Calculated properties

[B3LYP-D4/C-PCM] second transition structure along the aqueous pathway for H3PO4-facilitated Si–N scission by water in silicon nitride modeled as a Si(NHSiH3)2(OH)-NHSiH3 cluster, 3 further explicit waters, etchant at 1 mol/L, associative path; at this point: H transfer: Si–N distance to the leaving group = 2.042 Å, magnitude of the unstable-mode frequency = 978 cm^-1